DFT results

Compound; Symmetry; Case; Theory; Remark; Result
antifluorite Li2S; Fm-3m; (110) surface, 4.0 Å film; WC; -; electron affinity 1.71 eV
hafnium manganese arsenide Hf₆MnAs₂; P6̄2m; -; MACE-MPA-0 (machine-learned potential); -; ΔEf -0.63 eV atom⁻¹
zirconium palladium antimonide Zr₃Pd₄Sb₄; I4̄2m; V_Sb⁰ defect (site 1 of 2), 33-atom host supercell; r2SCAN; doubtful: the moment doesn't fit the electron count, so bands are partly filled on this k-mesh; "total spin moment per cell 0.801 μB; maximum atom-resolved spin moment 0.149 μB"
cubic perovskite BaMoO3; Pm-3m; K substituting for Ba, 1 in 8; r2SCAN; doubtful; mean density of states in a window of roughly ±0.4 eV centred on EF 0.364 states/eV per atom
Ta2MoCrN4; P-6m2; (11-20) surface, 4.2 Å film; HSE06; -; calculated Eg 0.00 eV
CdGaSbTe (112̄0) surface; R3m; d_slab = 8.8 Å; HSE12s; -; calculated direct band gap 1.850 eV
RhCo; P4mm; -; PBEsol; -; "mean density of states in a window of roughly ±0.2 eV centred on EF 1.419 states/eV per atom; degree of spin polarisation around EF -6.97 %; Hill shear modulus 134.8 GPa; aggregate Young's modulus Y (VRH) 341.4 GPa; elastic stiffness coefficient c11 452.5 GPa; elastic stiffness coefficient c12 105.7 GPa"
intermetallic HfCoAl₂; P4/mmm; V_Co⁰ defect, 32-atom host supercell; PBEsol; doubtful; total spin moment per cell 1.639 μB
cobalt aluminum silicide CoAl₆Si₂; P31m; Al_Si⁰ defect, 27-atom simulation cell, with respect to the elemental phases; SCAN+rVV10; -; formation energy E_f 0.34 eV
intermetallic V₆Mo₅Ir; Immm; Mo_V⁰ defect (8-fold site), 24-atom simulation cell, with respect to the elemental phases; MACE-MPA-0 (machine-learned potential); -; formation energy E_f 0.41 eV
strontium magnesium rhodium arsenide Sr₂MgRh₄As₃; C222; Sn_As defect (4-fold site), 1-in-9 replacement; LDA; -; mean density of states in a window of roughly ±0.4 eV centred on EF 0.499 states/eV per atom
In₃Ga₃P₂Sb₄; Cm; Al_In defect (site 3 of 3), 1-in-9 replacement; HISS; -; mean density of states in a window of roughly ±0.4 eV centred on EF 0.031 states/eV per atom
TaRu3Si2; P4/mmm; -; optB88-vdW; doubtful: it includes the strain energy of another functional's geometry; ΔEf -0.41 eV atom⁻¹
vanadium gallium oxide VGaO₃; Cmcm; (010)-oriented surface, d_slab = 6.0 Å; r2SCAN; not the ground state; surface formation energy 0.83 J m-2
vanadium molybdenum telluride V₂MoTe₆; C2/m; two-dimensional crystal, 2-layer; r2SCAN+D3(BJ); doubtful; mean density of states in a window of roughly ±0.2 eV centred on EF 0.314 states/eV per atom
intermetallic Ba₂RhCu₂; R3̄m; Zn_Cu defect, 1-in-14 replacement; PBEsol; -; mean density of states in a window of roughly ±0.4 eV centred on EF 0.853 states/eV per atom